First-principles data

[r2SCAN+rVV10] BN(0001) [P63/mmc]/BaZnO2(10-10) [P3121] junction: interface separation energy = 0.591 J m-2, d_min (film–substrate) = 1.52 angstrom, interface dipole (ID) = 1.87 eV
[r2SCAN+rVV10 with HSE06 band edges] Sc5Si3(10-10) [P63/mcm]/HgCdO2(11-1) [C2/m] interface (remark: this method failed a lab check: a barrier's change between two metals on one substrate): Schottky barrier height for electrons = -0.170 eV, Schottky barrier height for holes = 2.02 eV
[r2SCAN with HSE06's edges] KLaO2 (space group R-3m), partner: Al(001), face: (1 0 7): ΦBn (Al(001) contact, r2SCAN with HSE06 band edges) = 4.17 eV, Schottky barrier height for holes φBp against aluminum (001), calculated with r2SCAN and HSE06 band-edge positions = 1.07 eV
[r2SCAN+rVV10 with HSE06 band edges] CdF2(110) [Fm-3m]/MgF2(110) [P42/mnm] junction: valence-band edge of CdF2 above that of MgF2 = 0.745 eV, conduction-band edge of CdF2 above that of MgF2 = -3.66 eV
[r2SCAN+rVV10] Co2FeAl(110) [Fm-3m]/CaSnO3(100) [Pnma] junction, fit 3 (remark: this method failed a lab check: work of separation): interface separation energy = 2.24 J m-2
[r2SCAN+rVV10 with HSE06 band edges] ZnS(110) [F-43m]/SrTiO3(110) [Pm-3m] junction, fit 4: valence-band edge of ZnS above that of SrTiO3 = 1.50 eV, conduction-band edge of ZnS above that of SrTiO3 = 1.57 eV
[r2SCAN+rVV10 with HSE06 band edges] NbIr3(111) [Pm-3m]/Zn2PN3(100) [Cmc21] interface (remark: this method failed a lab check: a barrier's change between two metals on one substrate): Schottky barrier height for electrons = 2.15 eV, Schottky barrier height for holes = 2.07 eV
[G0W0 with the Bethe-Salpeter equation (from r2SCAN)] Sr2BeSi2O7 (space group P-421m): lowest direct exciton energy (G0W0+BSE) = 7.58 eV, calculated exciton binding energy Eb accounted for in the optical band gap = 0.79 eV
[r2SCAN+rVV10] SrS(100) [Fm-3m]/GeTe(100) [Fm-3m] junction, fit 2: interface separation energy = 0.441 J m-2, d_min (film–substrate) = 2.49 angstrom, interface dipole (ID) = -0.901 eV
[r2SCAN with HSE06 band edges] La on Si(001): Schottky barrier height for electrons = 0.159 eV, Schottky barrier height for holes = 0.960 eV; vs observed: La on Si: Schottky barrier for electrons 0.4 eV (n-type), Schottky barrier for holes 0.7 eV (p-type)
[r2SCAN+rVV10] I41/a SrWO4(001) on Cmce Bi2TeO6(010): interface separation energy = 1.10 J m-2, d_min (film–substrate) = 2.37 angstrom, interface dipole (ID) = -1.06 eV
[r2SCAN+rVV10] Ni(001) on Zr-ended CaZrO3(010) (orthorhombic perovskite structure) (remark: this method failed a lab check: a work of adhesion's change between two substrates): work of interfacial separation per unit area = 1.87 J m-2, W_adh (upper limit 2 × metal surface energy) = 1.87 J m-2, wetting angle = 111 degrees
[r2SCAN+rVV10] Fm-3m CeO2(111) on F-43m GaP(111)A, fit 3: interface separation energy = 1.44 J m-2, d_min (film–substrate) = 1.93 angstrom, interface dipole (ID) = -0.121 eV
[r2SCAN+rVV10] PrPt2(110) [Fd-3m]/Li3Sb(110) [Fm-3m] junction, fit 2: d_min (film–substrate) = 2.49 angstrom, interface dipole (ID) = 0.176 eV
[r2SCAN+rVV10] CdBr2(0001) [P63mc] [4H polytype]/RbYS2(0001) [R-3m] junction: interface separation energy = 0.212 J m-2, d_min (film–substrate) = 3.65 angstrom, interface dipole (ID) = 2.14 eV
[HSE06+SOC] ZnTe/ZnSe grown on ZnSe0.5Te0.5(001): conduction-band edge of ZnSe above that of ZnTe = -0.868 eV, valence-band edge of ZnTe above that of ZnSe = 0.896 eV, calculated Eg(ZnTe) = 2.02 eV, calculated Eg(ZnSe) = 2.05 eV; vs observed: the interface of ZnSe with ZnTe: valence band offset 1 eV (ZnTe's edge is the higher, approximate value, p-type heterojunction)